A Zn atom (neighbours O at 1.97, 2.03, 2.03, 2.12 and 2.31 Å; nearest metal Zn at 2.99 Å; 2.79 Å from the defect) at an O vacancy (charge +2; the missing O was bonded to 4 In; nearest metals In at 2.3 Å, In at 2.4 Å, In at 2.4 Å, Zn at 2.8 Å and In at 3.3 Å) in amorphous In-Ga-Zn oxide (In:Ga:Zn = 1:1:2) was studied in r2SCAN meta-GGA (remark: such values missed their lab check; a learned potential made the glass; includes a lasting rearrangement of the glass), where its ⁶⁷Zn NMR quadrupolar coupling parameter C_Q equals -15.4 MHz and its asymmetry ηQ of the quadrupole coupling tensor equals 0.71.
A Zn atom (bonded to 5 O; to 4 O without the defect; 2.52 Å from the defect) at interstitial H (charge -1; as a hydroxyl; nearest metals Zn at 2.5 Å, Zn at 2.6 Å, Zn at 2.7 Å, Zn at 2.7 Å and Zn at 2.8 Å) in amorphous In-Zn-O with In:Zn = 1:3 was studied in LAK on r2SCAN geometries (remark: such values missed their lab check; a learned potential made the glass; it may ionize in a larger cell; metals trap two of the electrons, and in HSE06 such forms are almost never as stable as charge +1; includes a lasting rearrangement of the glass), where its ⁶⁷Zn NMR quadrupolar coupling parameter C_Q equals 26.0 MHz.
A Zn atom (bonded to 4 O; 2.98 Å from the defect) at an O vacancy with two H 4.3 Å away (charge 0; as two H on metals; the missing O was bonded to 4 In; the metals nearest to the vacant site are In at 2.2 Å, In at 2.7 Å, In at 2.7 Å, In at 2.9 Å and Zn at 3.0 Å) in amorphous In-Zn oxide (In:Zn = 1:2) was studied in LAK on r2SCAN geometries (remark: such values missed their lab check; a learned potential made the glass; includes a lasting rearrangement of the glass), where its ⁶⁷Zn NMR quadrupolar coupling parameter C_Q equals 18.8 MHz.
A Zn atom (bonded to 4 O at 1.95 to 2.01 Å) in amorphous Ga-Zn-O with Ga:Zn = 1:1 (defect-free, quenched sample 5) was studied in HSE06 on r2SCAN geometries (remark: such values missed their lab check; a learned potential made the glass), where its ⁶⁷Zn NMR quadrupolar coupling parameter C_Q equals 32.8 MHz.
Within LAK on r2SCAN geometries, a Zn atom (bonded to 4 O; 3.18 Å from the defect) at interstitial H (charge -1; as a hydroxyl; nearest metals Zn at 2.3 Å, Zn at 2.4 Å, Zn at 2.7 Å, In at 2.7 Å and In at 3.0 Å) in amorphous In-Zn-O with In:Zn = 2:1 (remark: such values missed their lab check; a learned potential made the glass; it may ionize in a larger cell; metals trap two of the electrons, and in HSE06 such forms are almost never as stable as charge +1) is found to have a ⁶⁷Zn NMR quadrupolar coupling parameter C_Q of 13.3 MHz.
A Zn atom (bonded to 4 O; 3.36 Å from the defect) at an O vacancy (charge 0; the missing O was bonded to 3 In; nearest metals In at 1.8 Å, In at 1.9 Å, In at 2.2 Å, Zn at 3.4 Å and Zn at 3.5 Å) in amorphous In-Zn oxide (In:Zn = 5:1) was studied in LAK on r2SCAN geometries (remark: such values missed their lab check; a learned potential made the glass; it may ionize in a larger cell; includes a lasting rearrangement of the glass), where its ⁶⁷Zn NMR quadrupolar coupling parameter C_Q equals 14.5 MHz.
Within r2SCAN meta-GGA, a Zn atom (bonded to 5 O at 1.91 to 2.39 Å) in amorphous InGaZnO_x (In/Ga/Zn molar ratio 2/1/3) (defect-free, quenched sample 7) (remark: such values missed their lab check; a learned potential made the glass) is found to have a ⁶⁷Zn NMR quadrupolar coupling parameter C_Q of -19.6 MHz and an asymmetry ηQ of the quadrupole coupling tensor of 0.70.
Within LAK on r2SCAN geometries, a Zn atom (bonded to 5 O; 3.91 Å from the defect) at an O vacancy holding one H (charge -1; as H on metal; the missing O was bonded to 2 Ga and 2 Zn; nearest metals Ga at 1.6 Å, Zn at 1.7 Å, Zn at 2.0 Å, Ga at 2.5 Å and Zn at 3.4 Å) in InGaZnO4 (amorphous, quench rate = 3 K/ps) (remark: such values missed their lab check; a learned potential made the glass; it may ionize in a larger cell; metals trap two of the electrons, and in HSE06 such forms are almost never as stable as charge +1) is found to have a ⁶⁷Zn NMR quadrupolar coupling parameter C_Q of 16.3 MHz.
A Zn atom (bonded to 5 O; 3.98 Å from the defect) at an O vacancy (charge +2; the missing O was bonded to 2 In and 2 Zn; nearest metals In at 2.1 Å, Zn at 2.2 Å, In at 2.6 Å, Zn at 2.8 Å and In at 3.4 Å) in amorphous In-Ga-Zn oxide (In:Ga:Zn = 5:1:3) was studied in r2SCAN meta-GGA (remark: such values missed their lab check; a learned potential made the glass; the sign means little, as η is near 1), where its ⁶⁷Zn NMR quadrupolar coupling parameter C_Q equals -12.6 MHz and its asymmetry ηQ of the quadrupole coupling tensor equals 0.98.
Within LAK on r2SCAN geometries, a Zn atom (bonded to 4 O; 2.90 Å from the defect) at an O vacancy with one H 2.5 Å away (charge -1; as H on metal; the missing O was bonded to 1 Ga and 2 Zn; the metals nearest to the vacant site are Zn at 1.3 Å, Ga at 1.7 Å, Ga at 2.8 Å, Zn at 2.9 Å and Zn at 3.4 Å) in amorphous InGaZnO_x (In/Ga/Zn molar ratio 1/3/6) (remark: such values missed their lab check; a learned potential made the glass; metals trap two of the electrons, and in HSE06 such forms are almost never as stable as charge +1) is found to have a ⁶⁷Zn NMR quadrupolar coupling parameter C_Q of -20.4 MHz.
Within r2SCAN meta-GGA, a Zn atom (bonded to 4 O; 3.30 Å from the defect) at an O vacancy (charge 0; the missing O was bonded to 1 In and 2 Ga; nearest metals Ga at 1.3 Å, In at 1.9 Å, Ga at 2.0 Å, Zn at 3.3 Å and Ga at 3.4 Å) in amorphous In-Ga-Zn oxide (In:Ga:Zn = 1:4:1) (remark: such values missed their lab check; a learned potential made the glass) is found to have a ⁶⁷Zn NMR quadrupolar coupling parameter C_Q of -25.5 MHz and an asymmetry ηQ of the quadrupole coupling tensor of 0.47.
A Zn atom (bonded to 5 O; to 6 O without the defect; 3.72 Å from the defect) at interstitial H (charge -1; as a hydroxyl; nearest metals Ga at 2.5 Å, Zn at 2.5 Å, Zn at 2.5 Å, Zn at 2.6 Å and Ga at 2.7 Å) in amorphous Ga-Zn-O with Ga:Zn = 2:1 was studied in LAK on r2SCAN geometries (remark: such values missed their lab check; a learned potential made the glass; metals trap two of the electrons; includes a lasting rearrangement of the glass), where its ⁶⁷Zn NMR quadrupolar coupling parameter C_Q equals 23.8 MHz.
A Zn atom (bonded to 4 O; 2.72 Å from the defect) at interstitial H (charge -1; as a hydroxyl; nearest metals Zn at 2.4 Å, Zn at 2.5 Å, Ga at 2.6 Å, Zn at 2.7 Å and Ga at 3.2 Å) in amorphous Ga-Zn-O with Ga:Zn = 1:2 was studied in LAK on r2SCAN geometries (remark: such values missed their lab check; a learned potential made the glass; the structure isn't a minimum in HSE06; metals trap two of the electrons, and in HSE06 such forms are almost never as stable as charge +1; includes a lasting rearrangement of the glass), where its ⁶⁷Zn NMR quadrupolar coupling parameter C_Q equals 24.3 MHz.
Within r2SCAN meta-GGA, a Zn atom (bonded to 4 O; 3.61 Å from the defect) at an O vacancy holding one H (charge +1; as H on metal; the missing O was bonded to 1 In and 3 Zn; nearest metals Zn at 2.0 Å, Zn at 2.2 Å, In at 2.6 Å, Zn at 2.7 Å and Zn at 3.2 Å) in amorphous In-Zn oxide (In:Zn = 1:5) (remark: such values missed their lab check; a learned potential made the glass) is found to have a ⁶⁷Zn NMR quadrupolar coupling parameter C_Q of -12.2 MHz and an asymmetry ηQ of the quadrupole coupling tensor of 0.11.
Within r2SCAN meta-GGA, a Zn atom (bonded to 4 O at 1.91 to 2.17 Å) in amorphous Ga-Zn-O with Ga:Zn = 1:5 (defect-free, quenched sample 7) (remark: such values missed their lab check; a learned potential made the glass) is found to have a ⁶⁷Zn NMR quadrupolar coupling parameter C_Q of 28.3 MHz and an asymmetry ηQ of the quadrupole coupling tensor of 0.47.
Within LAK on r2SCAN geometries, a Zn atom (bonded to 5 O; 3.24 Å from the defect) at an O vacancy (charge 0; the missing O was bonded to 2 In, 1 Ga and 1 Zn; nearest metals Zn at 1.5 Å, Ga at 1.6 Å, In at 2.7 Å, In at 2.7 Å and Zn at 3.2 Å) in amorphous InGaZnO_x (In/Ga/Zn molar ratio 2/1/2) (remark: such values missed their lab check; a learned potential made the glass) is found to have a ⁶⁷Zn NMR quadrupolar coupling parameter C_Q of -5.6 MHz.